Computed values

## Hf$_{3}$CN$_{2}$ (Immm, No. 71), isolated Pd solute atom
DFT (r2SCAN) results
dilute heat of solution of Pd: 2.03 eV
solution energy of Pd at the solubility limit: 2.51 eV
volume change per Pd solute atom: 3.5 Å3

## Ti$_{4}$ScN$_{6}$ (Cmcm, No. 63), isolated Pd solute atom
DFT (r2SCAN) results
dilute heat of solution of Pd: 2.15 eV
solution energy of Pd at the solubility limit: 2.15 eV
volume change per Pd solute atom: 2.2 Å3

## Ru$_{5}$Si$_{3}$ (Pbam, No. 55), isolated Pd solute atom
DFT (r2SCAN) results
dilute heat of solution of Pd: -0.28 eV
solution energy of Pd at the solubility limit: 0.09 eV
volume change per Pd solute atom: 1.7 Å3

## Hf$_{8}$C$_{4}$N (R$\bar{3}$m, No. 166), isolated Pd solute atom
DFT (r2SCAN) results
dilute heat of solution of Pd: 1.28 eV
solution energy of Pd at the solubility limit: 2.82 eV
volume change per Pd solute atom: -3.7 Å3

## NiCoSi$_{4}$ (P4/mmm, No. 123), isolated Pd solute atom
DFT (r2SCAN) results
dilute heat of solution of Pd: -0.44 eV
solution energy of Pd at the solubility limit: 0.58 eV
volume change per Pd solute atom: 9.0 Å3

## Hf5Si4 (P41212), dilute Pd solute
DFT (r2SCAN) results
dilute heat of solution of Pd: -0.17 eV
solution energy of Pd at the solubility limit: 1.06 eV
volume change per Pd solute atom: -6.8 Å3

## Co$_{4}$Fe (I4/m, No. 87), isolated Pd solute atom
DFT (r2SCAN) results
dilute heat of solution of Pd: 0.36 eV
solution energy of Pd at the solubility limit: 0.44 eV
volume change per Pd solute atom: 4.4 Å3

## Nb2N3 (Pnma), dilute Pd solute
DFT (r2SCAN) results
dilute heat of solution of Pd: 3.10 eV
solution energy of Pd at the solubility limit: 3.10 eV
volume change per Pd solute atom: 3.8 Å3

## Zr$_{8}$ZnN$_{4}$ (I4/m, No. 87), isolated Pd solute atom
DFT (r2SCAN) results
dilute heat of solution of Pd: -1.09 eV
solution energy of Pd at the solubility limit: 0.27 eV
volume change per Pd solute atom: -3.0 Å3

## YHf2N3 (P-3m1), dilute Pd solute
DFT (r2SCAN) results
dilute heat of solution of Pd: 1.65 eV
solution energy of Pd at the solubility limit: 2.29 eV
volume change per Pd solute atom: 0.7 Å3

## AuTa$_{5}$ (Cmmm, No. 65), isolated Pd solute atom
DFT (r2SCAN) results
dilute heat of solution of Pd: -0.70 eV
solution energy of Pd at the solubility limit: 0.11 eV
volume change per Pd solute atom: -2.1 Å3

## D022 TiAl3 (I4/mmm), dilute Pd solute
DFT (r2SCAN) results
dilute heat of solution of Pd: -1.34 eV
solution energy of Pd at the solubility limit: 0.67 eV
volume change per Pd solute atom: -2.0 Å3

## Mo5C2 (C2/c), dilute Pd solute
DFT (r2SCAN) results
dilute heat of solution of Pd: 0.68 eV
solution energy of Pd at the solubility limit: 0.79 eV
volume change per Pd solute atom: 0.0 Å3

## Nb$_{5}$N$_{6}$ (P6$_{3}$/mcm, No. 193), isolated Pd solute atom
DFT (r2SCAN) results
dilute heat of solution of Pd: 2.13 eV
solution energy of Pd at the solubility limit: 2.23 eV
volume change per Pd solute atom: 3.1 Å3

## Ti2GeSi3 (Pmmn), dilute Pd solute
DFT (r2SCAN) results
dilute heat of solution of Pd: -0.82 eV
solution energy of Pd at the solubility limit: 0.20 eV
volume change per Pd solute atom: 0.7 Å3

## Nb$_{8}$Ta (I4/mmm, No. 139), isolated Pd solute atom
DFT (r2SCAN) results
dilute heat of solution of Pd: -0.87 eV
solution energy of Pd at the solubility limit: 0.12 eV
volume change per Pd solute atom: -4.3 Å3